Calculated properties

formula & space group & system & functional & work function [eV] \\
\hline
cubic PdAl2(311) & No. 225 & 7.1 Å thick film & DFT-LDA & 4.63 \\
monoclinic VMoH(010) & No. 8 & 6.3 Å thick film & GGA-PBEsol & 4.11 \\